DFT results

- monoclinic LaY5Sb3As3 (Cm): hybrid DFT (HSE06) (remark: doubtful: it includes the strain energy of another functional's geometry) energy relative to the composition-weighted average of LaY5Sb6 and LaY5As6 in their C2/m forms 30.87 meV per atom